Computed values

CCHCH2CHC on Pt(111) / rev-vdW-DF2 / nearest-neighbour C_ads–Pt_surf distance 1.97 Å / largest C-C bond length inside the adsorbate 1.51 Å / maximum C–H bond distance in the adsorbate 1.11 Å